DFT results

## Ag2ZnSiTe4 [I-4]
r²SCAN results
volumetric mass density: 5.69 g/cm³
energy above the convex hull of competing phases: -7 meV/atom
cohesive energy: 2.85 eV per atom

## La2ZnSnBi3 [P-4m2]
r2SCAN+rVV10 results
volumetric mass density: 8.64 g/cm³
energy above the convex hull of competing phases: 47 meV/atom
cohesive energy: 3.73 eV per atom
N(EF): 0.40 per eV per atom

## Sr₃Hf₂O₇ [Ccce, #68]
r²SCAN results
volumetric mass density: 6.96 g/cm³
energy above the convex hull of competing phases: 11 meV/atom
cohesive energy: 6.69 eV per atom

## BaCdGa₃ [I4̄m2, #119]
r²SCAN results
volumetric mass density: 6.43 g/cm³
energy above the convex hull of competing phases: 17 meV/atom
cohesive energy: 2.77 eV per atom
N(EF): 0.32 per eV per atom

## Y₅Co₂Au [I4/mcm, #140]
r²SCAN results
volumetric mass density: 6.60 g/cm³
energy above the convex hull of competing phases: 36 meV/atom
cohesive energy: 4.47 eV per atom
N(EF): 0.83 per eV per atom

## NiSbO4 [Cmmm]
r²SCAN results
volumetric mass density: 6.48 g/cm³
energy above the convex hull of competing phases: 79 meV/atom
cohesive energy: 4.38 eV per atom
N(EF): 0.23 per eV per atom

## fcc gallium
GGA-PBEsol results
volumetric mass density: 6.54 g/cm³
energy above the convex hull of competing phases: 18 meV/atom
N(EF): 0.41 per eV per atom
measured: Ga (Cmce): density = 5.907 g/cm³ (at STP)

## Mg2AsN3 [Cmc21]
r2SCAN+rVV10 results
volumetric mass density: 3.85 g/cm³
energy above the convex hull of competing phases: -160 meV/atom
cohesive energy: 4.22 eV per atom

## CsMgSbTe₃ [Cmc2₁, #36]
r2SCAN+rVV10 results
volumetric mass density: 4.93 g/cm³
energy above the convex hull of competing phases: 18 meV/atom
cohesive energy: 2.93 eV per atom

## lead fluorobromide [P4/nmm, #129]
r²SCAN results
volumetric mass density: 7.52 g/cm³
energy above the convex hull of competing phases: -34 meV/atom
cohesive energy: 3.54 eV per atom

## FeIr6Ga5 [Immm]
r²SCAN results
volumetric mass density: 15.65 g/cm³
energy above the convex hull of competing phases: 7 meV/atom
cohesive energy: 5.54 eV per atom
N(EF): 0.38 per eV per atom

## Ta5Sb4 [I4/m]
r²SCAN results
volumetric mass density: 12.18 g/cm³
energy above the convex hull of competing phases: -36 meV/atom
cohesive energy: 5.76 eV per atom
N(EF): 0.40 per eV per atom